Calculated properties

| Crystal | Case | Method | Remark | Areal density of Al(film)–Ti(electrode) contacts [per nm²] | Shortest contact distance between film Al and electrode Ti atoms [Å] | Mean contact distance d(Al_film–Ti_electrode) [Å] | Areal density of Sc(film)–Ti(electrode) contacts [per nm²] | Shortest contact distance between film Sc and electrode Ti atoms [Å] | Mean contact distance d(Sc_film–Ti_electrode) [Å] |
|---|---|---|---|---|---|---|---|---|---|
| a shorted capacitor of wurtzite Al0.67Sc0.33N (0001) between Mo(110) electrodes | 8 cation planes thick, ordered alloy with zigzag chains of the rarer cation, bcc Mo strained to fit the film, single domain, with Ti in place of the metal of the electrode's first plane at its top interface, polarized toward the top interface, at the interface that the polarization points toward | r²SCAN+rVV10 | not checked against measurements; an interface reacted | 21.7 | 2.70 | 2.93 | 15.7 | 2.86 | 3.41 |